Calculated properties

crystal  space group  case  theory  remark  result
In₇P₅As₂  R3m  -1.2% uniaxial deformation along [0001]  GFN1-xTB (tight binding)  -  energy relative to the unstrained cell 0.929 meV/atom; uniaxial stress, positive in tension -0.914 GPa
Hf₃Nb₂C₅  R-3m  +0.8% isotropic strain within the (0001) plane  MACE-MPA-0 (machine-learned potential)  -  energy relative to the unstrained cell 2.753 meV/atom; mean in-plane stress, positive in tension 4.535 GPa
GeSi2N4  Pm  +0.5% uniaxial strain along [010]  PET-OMat-S (machine-learned potential)  -  energy relative to the unstrained cell 0.374 meV/atom; uniaxial stress, positive in tension 2.115 GPa
Ag  C2/m  -1.2% isotropic strain within the (001) plane  EAM (force field)  doubtful  energy relative to the unstrained cell 1.259 meV/atom; mean in-plane stress, positive in tension -1.016 GPa